| Formula | Case | Theory | Remark | Adsorbate-induced shift in the spin moment of the FM slab [μB per molecule] |
|---|---|---|---|---|
| (0001) face of bare cobalt | ordered monolayer of the phosphonic acid C12H11O3P (R-PO(OH)2 → RPO3H* + ½ H2, R = biphenyl-4-yl), 4.76 molecules per nm², 2 per cell | rev-vdW-DF2 | not checked against measurements; uncertain by about 0.2 μB | -0.1 |